Calculated properties

* As₂Cd₂Mg [P-3m1]: r2SCAN+rVV10 mass density 6.03 g/cm^3, E_hull (compound itself excluded from the hull) 24 meV atom⁻¹, cohesion energy 2.46 eV per atom
* CuN₃Zr₂(10-10) surface [P6₃/mmc]: r2SCAN VBM depth below vacuum 4.21 eV
* CuMnOSe [P2₁/m]: HSE06+D3 cell volume per atom 15.7 Å3/atom
* O₅Sn₂V [Pc]: r2SCAN+U+rVV10 formation energy from the elements -2.08 eV per atom
* MnO₃Po [Pnma]: r2SCAN+U mass density 7.93 g/cm^3, E_hull (compound itself excluded from the hull) 36 meV atom⁻¹
* B₆Be₂O₁₁ [P-1]: r2SCAN formation energy from the elements -2.63 eV per atom
* CuMnP₂Zn [Immm]: r2SCAN+rVV10 formation energy from the elements -0.08 eV per atom
* LiSe₄V₃(311) surface [P-43m]: r2SCAN surface energy per unit area 0.51 J/m2
* Sr3MgGeP4 [Pnma]: r2SCAN mass density 3.54 g/cm^3, E_hull (compound itself excluded from the hull) 47 meV atom⁻¹, cohesion energy 3.75 eV per atom, total DOS at the Fermi energy 0.09 per eV per atom
* CuMn₃NaSe₄ [P-43m]: r2SCAN mass density 4.31 g/cm^3, E_hull (compound itself excluded from the hull) 41 meV atom⁻¹, cohesion energy 3.61 eV per atom
* B₂CaO₆Te [Cc]: r2SCAN cell volume per atom 11.6 Å3/atom
* As₂Be₄Te [P4₂/nmc]: r2SCAN formation energy from the elements -0.23 eV per atom